Simulation summary

According to HSE06 hybrid DFT, a near-interface N vacancy complexed with 2 H atoms at Al2O3/GaN(0001) (6.2 Å into the GaN from interface 2, the N face, (000-1), of GaN against Al2O3) (remark: one site in one model; the passivant doesn't stay bonded at the defect; not checked against measurements) has an E_bind(2 H) referenced to free atoms, positive for binding, q = +3 for both initial and final states of 5.12 eV and a binding energy of 2 H atoms with respect to free atoms, positive for bound, Fermi level at the GaN valence-band edge of 5.12 eV. According to r2SCAN meta-GGA, an O vacancy with added 2 H near the interface of SiO2 on Si(001) (model 2) (0.8 Å into the Si from interface 1) (remark: one site in one model; not checked against measurements) has an E_bind(2 H) referenced to free atoms, positive for binding, q = 0 for both initial and final states of 4.64 eV, a dissociation energy into 2 free H atoms, Fermi level at the VBM of Si of 4.64 eV, a binding energy vs. 2 free H atoms (bound if > 0), Fermi energy at the centre of the Si gap of 4.64 eV and a binding energy relative to 2 free H atoms (positive if bound), Fermi level at the CBM of Si of 4.64 eV. At the HISS level, an O vacancy with added 2 H near the interface of SiO2 on the polar faces of 4H-SiC (model 3) (0.8 Å into the amorphous SiO2 from interface 1, the Si face, (0001), of 4H-SiC against SiO2) (remark: one site in one model; the carrier is trapped on other atoms nearby; not checked against measurements) shows an E_bind(2 H) referenced to free atoms, positive for binding, q = -1 for both initial and final states of 5.12 eV. At the HISS level, O vacancy with 2 added H atoms near the amorphous HfO2/amorphous SiO2 interface (5.5 Å into the amorphous SiO2 from interface 1) (remark: one site in one model; not checked against measurements) shows an E_bind(2 H) referenced to free atoms, positive for binding, q = +1 for both initial and final states of 4.12 eV, an E_bind(2 H) referenced to free atoms, positive for binding, q = 0 for both initial and final states of 4.42 eV and a binding energy of 2 H relative to free atoms (positive = bound), with the Fermi level at the conduction band minimum of amorphous HfO2 of 4.42 eV. At the HISS level, a near-interface O vacancy complexed with 2 H atoms at a-Al2O3/β-Ga2O3(-201) (3.3 Å into the β-Ga2O3 from interface 1) (remark: one site in one model; not checked against measurements) shows an E_bind(2 H) referenced to free atoms, positive for binding, q = +1 for both initial and final states of 3.64 eV, an E_bind(2 H) referenced to free atoms, positive for binding, q = 0 for both initial and final states of 4.10 eV and a binding energy (positive if bound) relative to 2 free H atoms (Fermi level at the CBM of β-Ga2O3) of 4.10 eV.